* HfSSe (C2/m), isolated sheet, 1-layer-thick film: LDA hole mass (harmonic mean over directions) 0.178 m_e
* Hf₃Co₄Si₄ (Immm): r2SCAN lattice constant a 3.738 Å, lattice constant b 6.412 Å, lattice constant c 12.52 Å